Simulation summary

According to r²SCAN, MnKO2 in Pmc21, no. 26 has a ΔHf of -1.98 eV per atom. According to r2SCAN+rVV10, ZrCuKTe3 in Cmcm, no. 63 has a total magnetic moment per atom of 0.00 μ_B/atom. According to r²SCAN, CoBe4Ga in F-43m has a K0 of 161 GPa. According to GGA-PBE, YNiO3 in Pnma has a crystal density of 6.03 g/cm^3, a formation energy with respect to competing phases of 4 meV/atom and an energy of cohesion of 5.85 eV per atom. At the r²SCAN level, Os2CoV3Ta2 in Pm, no. 6 shows a total magnetic moment per atom of 0.00 μ_B/atom. According to r2SCAN+rVV10, MnZnTe2 in P4/nmm, no. 129 has a crystal density of 5.55 g/cm^3, a formation energy with respect to competing phases of 72 meV/atom and an energy of cohesion of 3.02 eV per atom. According to r²SCAN, rock-salt strontium monoxide has a total magnetic moment per atom of 0.00 μ_B/atom. At the r²SCAN level, Al2NiY6 in Immm, no. 71 shows a total magnetic moment per atom of 0.04 μ_B/atom. At the r²SCAN level, VB3C in Pmn21, no. 31 (NM calculation) shows a crystal density of 4.30 g/cm^3, an energy of cohesion of 6.27 eV per atom and a total DOS at the Fermi energy of 0.099 per eV per atom. According to r2SCAN+rVV10, MnLiGeF7 in P3, no. 143 has a theoretical E_gap of 2.89 eV. According to GGA-PBE, Ir3W2Zr3 in P63/mcm, no. 193 has a volume per atom of 18.1 Å^3/atom. At the r2SCAN+rVV10 level, Mo20La3Na3S46 in Pm, no. 6 shows a total magnetic moment per atom of 0.00 μ_B/atom.